Computed values

According to PBEsol, OsFeP2 [#11] has a mean distance from the Os site to its 12 nearest neighbours of 2.660 Å.